A surface Ti atom (bonded to 6 O; 1.5 Å below the adsorbate-free surface's top heavy atom) beside intact adsorbed SiCl4 on hydroxyl-covered anatase TiO2(001) with a terminal OH density of 4.7 × 10¹⁴ cm⁻² (surface coverage 0.78 nm⁻²) was studied in r²SCAN on r²SCAN+rVV10 geometries (remark: the real surface's full reconstruction is left out), where its ground-state Bader charge of Ti equals 2.34 e.